ωB97X-D3(BJ) gives the reactant complex of the gas-phase reaction Hf(MeCp)2(CH3)2 + HOSiH2OSiH2OH → Hf(OSiH2OSiH2OH)(MeCp)2(CH3) + CH4 (singlet; path: direct proton transfer from the second OH; second reactant: a molecular model of a pair of neighbouring silanols; surface modeled: silica) a Hf-O bond distance (bond that forms during the reaction) of 4.83 Å, a Hf-O MBO (bond formed on reaction) of 0.00, a H-C bond distance (bond that forms during the reaction) of 2.39 Å, a H-C MBO (bond formed on reaction) of 0.07, a H-O bond distance (bond that forms during the reaction) of 2.48 Å and a H-O MBO (bond formed on reaction) of 0.03. ωB97X-D3(BJ) gives the gas-phase ligand-exchange reaction HfH(CH3O)3 + AlH3 → HfH2(CH3O)2 + AlH2(CH3O) a R_Hf–O (reacting bond in reactant 1) of 1.92 Å, a Mayer bond order of the reacting Hf-O bond in the first reactant of 1.02, a q_Hirshfeld(Hf) in the first reactant of 0.79 e, an Al–H interatomic distance for the bond undergoing reaction in the second reactant of 1.59 Å, an Al-H Mayer BO (reacting bond, reactant 2) of 0.95 and a net atomic charge of Al in the second reactant from Hirshfeld analysis of 0.49 e. B3LYP-D4/C-PCM gives the first intermediate of Hf–O bond scission in HfF3-OHf(OH)3 (HfO2 cluster model) by aqueous HF2⁻ (3 further explicit waters, etchant at 1 mol/L, a path on which the metal first binds the new group; at this point: with the bond whole and a new group other than water on the metal) a length of the Hf–O bond to the leaving group of 2.152 Å. ωB97X-D3(BJ) gives the first-order saddle point on the gas-phase protolysis pathway from Hf(CH3O)3(NH2) + NH3 to Hf(CH3O)2(NH2)2 + CH3OH (singlet path) a Hf-O distance (breaking bond) of 2.26 Å, a MBO(Hf–O) for the breaking bond of 0.45, a H-N distance (breaking bond) of 1.36 Å, a MBO(H–N) for the breaking bond of 0.40, a r_Hf–N (forming bond) of 2.24 Å and a Mayer bond order of the incipient Hf···N bond of 0.65.